Computed values

According to HISS+SOC, In2IrO6(001) in Pnnm (13.1 Å film) has an average DOS within approximately ±0.2 eV of the Fermi level of 0.194 states/eV per atom. According to r2SCAN+rVV10, titanium at the cadmium position (Ti(Cd)) in rock-salt cadmium sulfide in Fm-3m (1 in 27) (remark: doubtful: the moment doesn't fit the electron count, so bands are partly filled on this k-mesh) has a cell spin magnetic moment of 1.25 μ_B and a maximum site-projected spin moment of 1.054 μ_B. At the DD-RSH-CAM level, gallium at the zirconium position (Ga(Zr)) in monoclinic zirconia in P2_1/c (1 in 8) shows a maximum site-projected spin moment of 0.797 μ_B. According to HSE12s, CrW4V5(110) in P4/mmm (8.5 Å film) has a theoretical bandgap energy of 0.0 eV. According to PBEsol+D3(BJ), a neutral native indium interstitial (In(i)) in Ga2In2Se5Te in P1 (30-atom cell, from the pure elements) (remark: doubtful: it includes the strain energy of another functional's geometry) has a formation energy of 0.4 eV. According to r2SCAN+rVV10, AlCs6Sb3(010) in P2_1/m (9.7 Å film) has a theoretical bandgap energy of 0.4 eV. According to HSE06, LaRbSe2(11-20) in R-3m (8.8 Å film) has a theoretical bandgap energy of 3.1 eV. At the HSE06 level, RbLiCl2 in Cmcm shows a theoretical largest energy gap near the Fermi level of 6.581 eV and a theoretical highest occupied to lowest unoccupied eigenvalue gap of 6.581 eV. At the AM05 level, a neutral ruthenium vacancy (V(Ru)) (4-fold site) in Ru6ZrP4 in P-6m2 (33-atom cell) shows an average DOS within approximately ±0.4 eV of the Fermi level of 0.469 states/eV per atom. At the r2SCAN+rVV10 level, the (001) surface of manganese hexafluorotitanate (MnTiF6) in Fm-3m (7.9 Å film) shows an E_surf of 0.3 J/m². At the r2SCAN+D3(BJ) level, zirconium at the bismuth position (Zr(Bi)) in pyroxene-type GaBiO3 (1 in 8) shows a substitutional energy of -4.3 eV. According to PBEsol, the (11-20) surface of MgCdSTe in R3m (6.5 Å film) has a conduction band minimum below the vacuum level of 3.7 eV. At the PBEsol level, a (010) surface slab of MnAg3F7 (about 11 Å thick (on the ordered crystal's own axes), with Na for the outermost Ag) shows a net magnetization of 0.3 μB per atom. According to r²SCAN, CaMgYZn in F-43m has an average DOS within approximately ±0.2 eV of the Fermi level of 0.628 states/eV per atom and a mean Fermi velocity ⟨vF⟩ of 5.032 10⁵ m/s. At the MACE-MPA-0 (machine-learned potential) level, a neutral zinc vacancy (V(Zn)) (site 2 of 3) in Zn9Mg2Ca in C2/m (36-atom cell, from the pure elements) shows a formation energy of 0.5 eV. According to HISS, YPSe4 in P-1 has a theoretical smallest direct gap of 2.431 eV. According to r²SCAN, a neutral O vacancy (next to 2 Fe and 1 Hf) in PbFe2HfO6 in Amm2 (30-atom cell) (remark: not the ground state) has a cell spin magnetic moment of 28 μ_B and a maximum site-projected spin moment of 4.029 μ_B. At the PBEsol level, a neutral zirconium vacancy (V(Zr)) in AlCuIrZr in F-43m (32-atom cell) shows an average DOS within approximately ±0.4 eV of the Fermi level of 0.617 states/eV per atom. According to r²SCAN, a neutral Cd vacancy in Cd4Hg2S5Te in C222 (24-atom cell, from the pure elements) has a formation energy of 3.7 eV. At the SOGGA level, Ni6Co8AlRu in I4/mmm (remark: doubtful: it includes the strain energy of another functional's geometry) shows a formation enthalpy of 0.0 eV/atom. According to r2SCAN+D3(BJ), a selenium substitutional (Se(I)) (site 2 of 2) in iodine (I) in Cmcm (1 in 32) has a lattice parameter along the a axis of 7.221 Å, a unit-cell parameter b of 5.101 Å, a c lattice constant of 9.289 Å, an avg. dopant–NN distance (2 neighbors) of 2.562 Å and a relative variation of the volume per atom of -0.155 %. According to PET-OMAD-S (machine-learned potential), a neutral tin vacancy (V(Sn)) in Sn2Ag6Sr in P4/mmm (36-atom cell, from the pure elements) has a formation energy of 1.2 eV. According to HSE06, Mn2YSi2(100) in I4/mmm (3.8 Å film) has an average DOS within approximately ±0.2 eV of the Fermi level of 0.374 states/eV per atom and a maximum site-projected spin moment of 3.880 μ_B. According to MACE-MPA-0 (machine-learned potential), Nb5S2(110) in I4/mmm (11.8 Å film) has an E_surf of 1.4 J/m².